{"compound": "rutile TiO2 with 1 Ti replaced by C in a supercell of 8 formula units", "system": "stress-free, space group Cm, the ideal rutile cell's axes a ≤ b", "method": "PBEsol on r2SCAN+rVV10 geometries", "remark": "not checked against measurements", "mean Born dynamical charge of titanium in the a direction [e]": 5.32, "average Ti Born charge Z* parallel to b [e]": 5.69, "mean cc component of the Born effective charge tensor of Ti [e]": 7.07, "mean Born dynamical charge of carbon in the a direction [e]": 3.72, "average C Born charge Z* parallel to b [e]": 0.77, "mean cc component of the Born effective charge tensor of C [e]": 3.99}
{"compound": "periodic (100) heterostructure of rutile-structured TiO2 and SnO2", "system": "alternating slabs of 3 and 3 cation planes, no applied stress, P2, directions indexed on the ideal rutile cell", "method": "PBEsol on r2SCAN+rVV10 geometries", "remark": "not checked against measurements", "mean Born dynamical charge of titanium in the a direction [e]": 4.68, "average Ti Born charge Z* parallel to b [e]": 5.95, "mean cc component of the Born effective charge tensor of Ti [e]": 6.73, "mean Born dynamical charge of tin in the a direction [e]": 5.11, "average Sn Born charge Z* parallel to b [e]": 4.35, "mean cc component of the Born effective charge tensor of Sn [e]": 4.40}
{"compound": "Er-doped anatase TiO2 with 1 Er on the Ti sublattice and 1 H at interstitial sites per 8 f.u.", "system": "lowest-energy configuration found, zero stress, space group Cm, ideal anatase axes with a ≤ b", "method": "PBEsol on r2SCAN+rVV10 geometries", "remark": "not checked against measurements", "mean Born dynamical charge of titanium in the a direction [e]": 6.06, "average Ti Born charge Z* parallel to b [e]": 6.29, "mean cc component of the Born effective charge tensor of Ti [e]": 5.46, "mean Born dynamical charge of erbium in the a direction [e]": 3.74, "average Er Born charge Z* parallel to b [e]": 4.23, "mean cc component of the Born effective charge tensor of Er [e]": 4.20}
{"compound": "Ge-substituted anatase TiO2 (1 Ge on Ti sites per 16 formula units)", "system": "equilibrium P-4m2 lattice, parent anatase cell axes ordered so that a ≤ b", "method": "PBEsol on r2SCAN+rVV10 geometries", "remark": "not checked against measurements", "mean Born dynamical charge of titanium in the a direction [e]": 6.43, "average Ti Born charge Z* parallel to b [e]": 6.43, "mean cc component of the Born effective charge tensor of Ti [e]": 5.66, "mean Born dynamical charge of germanium in the a direction [e]": 5.05, "average Ge Born charge Z* parallel to b [e]": 5.05, "mean cc component of the Born effective charge tensor of Ge [e]": 4.62}
{"compound": "TiO2 in the rutile structure with Sb on 2 of the Ti sites and N on 2 of the O sites in 8 formula units", "system": "lowest-energy configuration found, zero stress, space group Imm2, ideal rutile axes a ≤ b", "method": "PBEsol on r2SCAN+rVV10 geometries", "remark": "not checked against measurements", "mean Born dynamical charge of titanium in the a direction [e]": 5.94, "average Ti Born charge Z* parallel to b [e]": 5.94, "mean cc component of the Born effective charge tensor of Ti [e]": 7.00, "mean Born dynamical charge of antimony in the a direction [e]": 5.30, "average Sb Born charge Z* parallel to b [e]": 5.30, "mean cc component of the Born effective charge tensor of Sb [e]": 6.25}
{"compound": "Ce-substituted anatase TiO2 (1 Ce on Ti sites per 8 formula units)", "system": "stress-free, space group Cmm2, the ideal anatase cell's axes a ≤ b", "method": "PBEsol on r2SCAN+rVV10 geometries", "remark": "not checked against measurements; functionals give different space groups", "mean Born dynamical charge of titanium in the a direction [e]": 6.63, "average Ti Born charge Z* parallel to b [e]": 6.32, "mean cc component of the Born effective charge tensor of Ti [e]": 5.40, "mean Born dynamical charge of cerium in the a direction [e]": 5.24, "average Ce Born charge Z* parallel to b [e]": 5.68, "mean cc component of the Born effective charge tensor of Ce [e]": 6.41}
{"compound": "anatase polymorph of TiO2 with substitution of 2 Ti by V and 2 O by N in every 8 formula units", "system": "lowest-energy configuration found, zero stress, space group P21, axes of the ideal anatase cell with a ≤ b", "method": "PBEsol on r2SCAN+rVV10 geometries", "remark": "not checked against measurements", "mean Born dynamical charge of titanium in the a direction [e]": 6.31, "average Ti Born charge Z* parallel to b [e]": 6.31, "mean cc component of the Born effective charge tensor of Ti [e]": 6.03, "mean Born dynamical charge of vanadium in the a direction [e]": 5.30, "average V Born charge Z* parallel to b [e]": 5.30, "mean cc component of the Born effective charge tensor of V [e]": 4.53}
{"compound": "perovskite SrTiO3 with 2 Ta for Ti and 1 Sr vacancy in 8 formula units", "system": "lowest arrangement found, stress-free, space group P2, pseudocubic axes a ≤ b ≤ c", "method": "PBEsol on r2SCAN+rVV10 geometries", "remark": "not checked against measurements", "mean Born dynamical charge of titanium in the a direction [e]": 7.13, "average Ti Born charge Z* parallel to b [e]": 7.17, "mean cc component of the Born effective charge tensor of Ti [e]": 6.52, "mean Born dynamical charge of oxygen in the a direction [e]": -3.17, "average O Born charge Z* parallel to b [e]": -3.21, "mean cc component of the Born effective charge tensor of O [e]": -3.05}
{"compound": "rutile TiO2 with 1 Ti replaced by Zr in a supercell of 8 formula units", "system": "C2/m film in (110) orientation, epitaxial strain η = 0%, ideal rutile axes labeled so that a ≤ b", "method": "PBEsol on r2SCAN+rVV10 geometries", "remark": "not checked against measurements; for one orientation of the dopants", "mean Born dynamical charge of titanium in the a direction [e]": 5.99, "average Ti Born charge Z* parallel to b [e]": 5.99, "mean cc component of the Born effective charge tensor of Ti [e]": 7.37, "mean Born dynamical charge of zirconium in the a direction [e]": 6.00, "average Zr Born charge Z* parallel to b [e]": 6.00, "mean cc component of the Born effective charge tensor of Zr [e]": 7.16}
{"compound": "rutile TiO2 with 1 Ti replaced by Hf in a supercell of 8 formula units", "system": "film of Cm symmetry, (110) orientation, epitaxially clamped to SnO2, axes of the rutile aristotype, a ≤ b convention", "method": "PBEsol on r2SCAN+rVV10 geometries", "remark": "not checked against measurements; functionals give different space groups; for one orientation of the dopants", "mean Born dynamical charge of titanium in the a direction [e]": 5.64, "average Ti Born charge Z* parallel to b [e]": 5.64, "mean cc component of the Born effective charge tensor of Ti [e]": 6.28, "mean Born dynamical charge of hafnium in the a direction [e]": 5.90, "average Hf Born charge Z* parallel to b [e]": 5.90, "mean cc component of the Born effective charge tensor of Hf [e]": 7.24}
{"compound": "anatase TiO2 with 2 B for Ti and 1 O vacancy in 8 formula units", "system": "lowest arrangement found, stress-free, space group P1, the ideal anatase cell's axes a ≤ b", "method": "PBEsol on r2SCAN+rVV10 geometries", "remark": "not checked against measurements; the anatase cell is probably only metastable", "mean Born dynamical charge of titanium in the a direction [e]": 6.32, "average Ti Born charge Z* parallel to b [e]": 6.13, "mean cc component of the Born effective charge tensor of Ti [e]": 4.29, "mean Born dynamical charge of boron in the a direction [e]": 2.14, "average B Born charge Z* parallel to b [e]": 2.28, "mean cc component of the Born effective charge tensor of B [e]": 3.56}
{"compound": "periodic (001) heterostructure of rutile-structured TiO2 and SiO2", "system": "1 and 1 cation planes in turn, stress-free, space group Cmmm, the ideal rutile cell's axes a ≤ b", "method": "PBEsol on r2SCAN+rVV10 geometries", "remark": "not checked against measurements", "mean Born dynamical charge of titanium in the a direction [e]": 4.50, "average Ti Born charge Z* parallel to b [e]": 4.50, "mean cc component of the Born effective charge tensor of Ti [e]": 7.55, "mean Born dynamical charge of silicon in the a direction [e]": 5.09, "average Si Born charge Z* parallel to b [e]": 5.09, "mean cc component of the Born effective charge tensor of Si [e]": 4.19}
{"compound": "anatase TiO2 supercell of 12 formula units with 2 Ti replaced by Al and 1 O vacancy", "system": "single SQS, zero stress, space group P1, ideal anatase axes with a ≤ b", "method": "PBEsol on r2SCAN+rVV10 geometries", "remark": "not checked against measurements", "mean Born dynamical charge of titanium in the a direction [e]": 6.01, "average Ti Born charge Z* parallel to b [e]": 5.42, "mean cc component of the Born effective charge tensor of Ti [e]": 5.39, "mean Born dynamical charge of aluminum in the a direction [e]": 3.75, "average Al Born charge Z* parallel to b [e]": 3.55, "mean cc component of the Born effective charge tensor of Al [e]": 3.42}
{"compound": "periodic anatase TiO2/HfO2 (001) heterostructure", "system": "3 and 1 cation planes in turn, stress-free, space group C2, the ideal anatase cell's axes a ≤ b", "method": "PBEsol on r2SCAN+rVV10 geometries", "remark": "not checked against measurements; its symmetry isn't settled", "mean Born dynamical charge of titanium in the a direction [e]": 6.46, "average Ti Born charge Z* parallel to b [e]": 6.46, "mean cc component of the Born effective charge tensor of Ti [e]": 5.28, "mean Born dynamical charge of hafnium in the a direction [e]": 5.10, "average Hf Born charge Z* parallel to b [e]": 5.10, "mean cc component of the Born effective charge tensor of Hf [e]": 5.89}
{"compound": "(La, Al) co-substituted perovskite SrTiO3 (1 La on Sr sites and 1 Al on Ti sites per 4 formula units)", "system": "lowest arrangement found, (001) film clamped to the lattice of SrVO3, space group P2, pseudocubic axes a ≤ b", "method": "PBEsol on r2SCAN+rVV10 geometries", "remark": "not checked against measurements; for one orientation of the dopants", "mean Born dynamical charge of titanium in the a direction [e]": 6.39, "average Ti Born charge Z* parallel to b [e]": 6.69, "mean cc component of the Born effective charge tensor of Ti [e]": 6.28, "mean Born dynamical charge of aluminum in the a direction [e]": 3.92, "average Al Born charge Z* parallel to b [e]": 3.84, "mean cc component of the Born effective charge tensor of Al [e]": 3.96}
{"compound": "perovskite SrTiO3 with 4 Ba for Sr in 8 formula units", "system": "one quasi-random cell, (001) film at +3% biaxial strain, space group Ama2, pseudocubic axes a ≤ b", "method": "PBEsol on r2SCAN+rVV10 geometries", "remark": "not checked against measurements; for one orientation of the dopants", "mean Born dynamical charge of titanium in the a direction [e]": 5.51, "average Ti Born charge Z* parallel to b [e]": 5.51, "mean cc component of the Born effective charge tensor of Ti [e]": 6.88, "mean Born dynamical charge of oxygen in the a direction [e]": -2.74, "average O Born charge Z* parallel to b [e]": -2.74, "mean cc component of the Born effective charge tensor of O [e]": -3.17}